Computed values

amorphous In-Ga oxide (In:Ga = 1:2), O atom (bonded to 2 In and 2 Ga; 3.21 Å from the defect) at an O vacancy holding one H (charge +1; as H on metal; the missing O was bonded to 3 Ga; nearest metals Ga at 1.7 Å, Ga at 1.9 Å, Ga at 2.2 Å, In at 3.2 Å and Ga at 3.7 Å) by LAK on r2SCAN geometries (remark: such values missed their lab check; a learned potential made the glass; includes a lasting rearrangement of the glass) -> C_Q (e²qQ/h) of ¹⁷O -2.87 MHz
(101)-oriented α-cristobalite SiO2 with a single-silanol surface concentration of 4.9 × 10¹⁴ cm⁻², C atom (in C5H14InO; bonded to 3 H and In; one of 2 alike) of reacted InMe2(OiPr) (turned into C5H14InO (with H from the slab, on O)), coverage 0.61 × 10¹⁴ cm⁻² by PBEsol ΔSCF on r2SCAN+rVV10 geometries (remark: not checked against measurements; other products may be lower) -> core-level C 1s binding-energy shift (relative to C bonded to 3 H and In in gaseous InMe2(OiPr)) -0.31 eV
bare Ti(0001) surface, ordered monolayer of the carboxylic acid C11H5F17O2 (R-COOH → RCOO* + ½ H2, R = 1H,1H,2H,2H-perfluorodecyl), areal density 2.25 nm⁻², 1-molecule supercell by rev-vdW-DF2 (remark: r2SCAN+rVV10's magnetism here may be an artefact; a carboxylate has bent over, and binds through its carbon too; without spin, though the layer may be magnetic) -> number of tail bonds in the gauche conformation 0 per cell, average number of bonds to the surface 9 per molecule, mean O_ads–Ti_surf bond length 2.10 Å, mean C_ads–Ti_surf bond length 2.39 Å
gaseous TiCl(NH2), name: amidochlorotitanium by G0W0@ωB97X-D3(BJ)//ωB97X-D3(BJ) (remark: not checked against measurements) -> electron binding energy of occupied level 7, numbered downward from the highest with degenerate levels taken together 16.2 eV, electron binding energy of occupied level 8, numbered downward from the highest with degenerate levels taken together 23.5 eV, electron binding energy of occupied level 9, numbered downward from the highest with degenerate levels taken together 25.9 eV